Simulation summary

Calculations on the gas-phase reaction TiCp2Cl2 + NH3 → TiCp2Cl(NH2) + HCl with PBE0-D3(BJ) (remark: not checked against measurements) yield a reaction enthalpy change, ΔH_rxn (298 K) of 85.2 kJ/mol and a ΔS of reaction at T = 298 K and p = 1 bar of -2 J/(mol K). With ωB97M-V//ωB97X-D3(BJ), we obtain for the gas-phase reaction CH3C(O)OH + Si(NH2)(OSiH3)3 → NH3 + Si(OSiH3)3(OC(O)(CH3)) (second reactant: a molecular model of an amino group on oxide; surface modeled: silicon oxynitride) (remark: not checked against measurements) an enthalpy change from reactants to products at 298 K of -46.1 kJ/mol, a Gibbs free energy change for the reaction at 100 °C and 1 bar of -28.8 kJ/mol, a Gibbs free energy change for the reaction at 200 °C and 1 bar of -24.3 kJ/mol, a Gibbs free energy change for the reaction at 300 °C and 1 bar of -19.8 kJ/mol and a Gibbs free energy change for the reaction at 400 °C and 1 bar of -15.2 kJ/mol. Calculations on the gas-phase ligand exchange Nb(CH3)3Cl2 + AlCl3 → Nb(CH3)2Cl3 + Al(CH3)Cl2 with ωB97M-V//ωB97X-D3(BJ) (remark: not checked against measurements) yield an enthalpy change from reactants to products at 298 K of -11.0 kJ/mol, a Gibbs free energy change for the reaction at 100 °C and 1 bar of -16.8 kJ/mol, a Gibbs free energy change for the reaction at 200 °C and 1 bar of -18.7 kJ/mol, a Gibbs free energy change for the reaction at 300 °C and 1 bar of -20.7 kJ/mol and a Gibbs free energy change for the reaction at 400 °C and 1 bar of -22.6 kJ/mol. With PBE0-D3(BJ), we obtain for the gas-phase reaction SiH2Cl2 + HF → SiHFCl2 + H2 a reaction enthalpy change, ΔH_rxn (298 K) of -120.5 kJ/mol and a ΔS of reaction at T = 298 K and p = 1 bar of -19 J/(mol K). Calculations on the gas-phase reaction MoOF4 + Si(OOH)(OSiH3)3 → Mo(OOSi(OSiH3)3)(OH)F4 (second reactant: a molecular model of a hydroperoxide; surface modeled: silica) with r²SCAN-D4//ωB97X-D3(BJ) (remark: not checked against measurements) yield an enthalpy change from reactants to products at 298 K of -16.7 kJ/mol. Calculations on the gas-phase reaction SiCl3(CH2CH2CH3) + Si(CH3)(OSiH3)3 → SiCl2(CH3)(CH2CH2CH3) + SiCl(OSiH3)3 (second reactant: a molecular model of a methyl; surface modeled: a low-k organosilicate) with ωB97M-V//ωB97X-D3(BJ) (remark: not checked against measurements) yield an enthalpy change from reactants to products at 298 K of -5.4 kJ/mol, a Gibbs free energy change for the reaction at 100 °C and 1 bar of -14.2 kJ/mol, a Gibbs free energy change for the reaction at 200 °C and 1 bar of -15.8 kJ/mol, a Gibbs free energy change for the reaction at 300 °C and 1 bar of -17.3 kJ/mol and a Gibbs free energy change for the reaction at 400 °C and 1 bar of -18.7 kJ/mol. With r²SCAN-D4//PBE0-D3(BJ), we obtain for the gas-phase reaction Co(acac)2 + NH3 → Co(NH2)(acac) + Hacac (acac: acetylacetonato) (remark: not checked against measurements) a reaction enthalpy change, ΔH_rxn (298 K) of 149.2 kJ/mol. Calculations on the gas-phase reaction cyclo[C(CH(CH3)2)CH2CH2C(CH3)CHCH] → cyclo[C(C(CH2)(CH3))CH2CH2C(CH3)CHCH] + H2 with ωB97M-V//PBE0-D3(BJ) (remark: not checked against measurements) yield a molar enthalpy of reaction at 298 K of 112.8 kJ/mol. With ωB97M-V//PBE0-D3(BJ), we obtain for the gas-phase reaction Y(NMe2)3 → YH(NMe2)2 + MeN=CH2 (remark: not checked against measurements) a reaction enthalpy change, ΔH_rxn (298 K) of 183.2 kJ/mol, a ΔG (298 K, 1 bar) of 133 kJ/mol, a ΔG (500 K, 1 bar) of 96 kJ/mol and a ΔG (700 K, 1 bar) of 60 kJ/mol. With RPBE//PBE0-D3(BJ), we obtain for the gas-phase reaction AlH2I → AlI + H2 (remark: not checked against measurements) a molar enthalpy of reaction at 298 K of 47.9 kJ/mol. Calculations on the gas-phase reaction SnEt4 + H2S → SnEt3(SH) + C2H6 with PBE0-D3(BJ) (remark: not checked against measurements) yield a reaction enthalpy change, ΔH_rxn (298 K) of -99.5 kJ/mol and a ΔS of reaction at T = 298 K and p = 1 bar of 16 J/(mol K). Calculations on the gas-phase reaction Zn(tBu)Cl → ZnHCl + Me2C=CH2 with ωB97M-V//PBE0-D3(BJ) (remark: not checked against measurements) yield a reaction enthalpy change, ΔH_rxn (298 K) of 71.3 kJ/mol, a ΔG (298 K, 1 bar) of 23 kJ/mol, a ΔG (500 K, 1 bar) of -11 kJ/mol and a ΔG (700 K, 1 bar) of -45 kJ/mol.